Computed values

According to r2SCAN+rVV10, LaAc3S6 (R-3, #148) has an actinium electric field gradient (V_zz) of -18.5 ×10²¹ V/m² and an Ac quadrupolar asymmetry parameter η_Q of 0.33. According to r²SCAN, Ca6PN2 (C2/m, #12) has a phosphorus electric field gradient (V_zz) of 2.73 ×10²¹ V/m², a P quadrupolar asymmetry parameter η_Q of 0.39, a nitrogen electric field gradient (V_zz) of -1.03 ×10²¹ V/m², a N quadrupolar asymmetry parameter η_Q of 0.83, a modulus of the nitrogen nuclear quadrupole coupling e²Qq/h of 0.510 MHz and a highest-frequency N NQR line of 0.488 MHz. According to r²SCAN, Sr2Y2Sn2S (I4/mmm) has a tin electric field gradient (V_zz) of -6.13 ×10²¹ V/m², a Sn quadrupolar asymmetry parameter η_Q of 0.00, a sulfur electric field gradient (V_zz) of 2.80 ×10²¹ V/m², a S quadrupolar asymmetry parameter η_Q of 0.00, a modulus of the sulfur nuclear quadrupole coupling e²Qq/h of 4.70 MHz and a highest-frequency S NQR line of 2.35 MHz. At the r2SCAN+rVV10 level, Sc3Sb2Te (P63/mmc, #194) shows an antimony electric field gradient (V_zz) of 2.55 ×10²¹ V/m², a Sb quadrupolar asymmetry parameter η_Q of 0.00, a modulus of the antimony nuclear quadrupole coupling e²Qq/h of 33.4 MHz, a highest-frequency Sb NQR line of 10.0 MHz, a tellurium electric field gradient (V_zz) of -1.77 ×10²¹ V/m² and a Te quadrupolar asymmetry parameter η_Q of 0.00. At the r²SCAN level, NaHg5 (Cmmm, #65) shows a sodium electric field gradient (V_zz) of -0.22 ×10²¹ V/m², a Na quadrupolar asymmetry parameter η_Q of 0.55, a modulus of the sodium nuclear quadrupole coupling e²Qq/h of 0.555 MHz and a highest-frequency Na NQR line of 0.291 MHz. According to r²SCAN, LiCuU2O2Se2 (P-4m2, #115) has a lithium electric field gradient (V_zz) of 0.00 ×10²¹ V/m², a copper electric field gradient (V_zz) of -0.54 ×10²¹ V/m², a Cu quadrupolar asymmetry parameter η_Q of 0.02, a modulus of the copper nuclear quadrupole coupling e²Qq/h of 2.88 MHz, a highest-frequency Cu NQR line of 1.44 MHz and a selenium electric field gradient (V_zz) of -7.49 ×10²¹ V/m². At the r²SCAN level, HfZr2NiCu2Al3 (Amm2, #38) shows a copper electric field gradient (V_zz) of -3.81 ×10²¹ V/m², a Cu quadrupolar asymmetry parameter η_Q of 0.19, a modulus of the copper nuclear quadrupole coupling e²Qq/h of 20.3 MHz and a highest-frequency Cu NQR line of 10.2 MHz. According to r²SCAN, VCrGaC (P-3m1, #164) has a vanadium electric field gradient (V_zz) of 0.49 ×10²¹ V/m², a V quadrupolar asymmetry parameter η_Q of 0.67, a modulus of the vanadium nuclear quadrupole coupling e²Qq/h of 0.614 MHz, a highest-frequency V NQR line of 0.125 MHz, a chromium electric field gradient (V_zz) of 1.20 ×10²¹ V/m² and a Cr quadrupolar asymmetry parameter η_Q of 0.38. At the r²SCAN level, VNiGa (P-62m) shows a vanadium electric field gradient (V_zz) of -4.60 ×10²¹ V/m², a V quadrupolar asymmetry parameter η_Q of 0.50, a modulus of the vanadium nuclear quadrupole coupling e²Qq/h of 5.78 MHz, a highest-frequency V NQR line of 1.21 MHz, a gallium electric field gradient (V_zz) of 5.91 ×10²¹ V/m² and a Ga quadrupolar asymmetry parameter η_Q of 0.13. At the r²SCAN level, BaNi2AsP (I4mm, #107) shows a phosphorus electric field gradient (V_zz) of 1.36 ×10²¹ V/m² and a P quadrupolar asymmetry parameter η_Q of 0.00. According to r²SCAN, Na2LiScCl6 (R3, #146) has a lithium electric field gradient (V_zz) of 0.013 ×10²¹ V/m², a Li quadrupolar asymmetry parameter η_Q of 0.00, a modulus of the lithium nuclear quadrupole coupling e²Qq/h of 0.013 MHz, a highest-frequency Li NQR line of 0.007 MHz, a scandium electric field gradient (V_zz) of -0.049 ×10²¹ V/m² and a Sc quadrupolar asymmetry parameter η_Q of 0.00. At the r²SCAN level, Zn5Al2S8 (I-4m2, #119) shows an aluminum electric field gradient (V_zz) of -1.93 ×10²¹ V/m², an Al quadrupolar asymmetry parameter η_Q of 0.76, a modulus of the aluminum nuclear quadrupole coupling e²Qq/h of 6.83 MHz and a highest-frequency Al NQR line of 1.88 MHz.